1. In2SnTe in I-42d: QSGW minimum direct band gap (QSGW) 0.31 eV
2. Sc2AsSe in I41/amd: r2SCAN meta-GGA magnetization M 0.00 μB per atom
3. Cr15Ta16WO88 in R3m: r2SCAN+rVV10 magnetization M 0.00 μB per atom
4. BaAg3Ga2 in Cmcm: r2SCAN meta-GGA atomic volume 22.3 Å^3/atom
5. Sc3AlN2 in P63/mmc: r2SCAN meta-GGA bulk modulus B0 134 GPa
6. Rb2Au3 in Immm: r2SCAN meta-GGA formation energy -0.34 eV/atom
7. monoclinic AlNbO4, neutral vacant O site (Va_O): r2SCAN meta-GGA net moment change per monovacancy (ΔM_vac) 0.00 Bohr magnetons
8. SrMg3Cd12Te16 in I-43m: HSEsol formation energy -0.68 eV/atom